Simulation summary

## α-aluminium oxide [R-3c], Ca atom occupying an Al lattice site next to a Cl atom occupying an O lattice site, charge +1, spin 1/2, about C1 symmetry, nucleus: Ca with 7 O at 2.09 to 2.86 Å and 1 Cl at 2.51 Å, part of the defect, 4.0 Å from the atom with the most spin
DD-PBE0 on HSE06 geometries results
remark: the isotropic part lacks core polarization
⁴³Ca Fermi-contact hyperfine constant: -13.3 MHz
anisotropic ⁴³Ca hyperfine constant b (A∥ = a + 2b): -3.59 MHz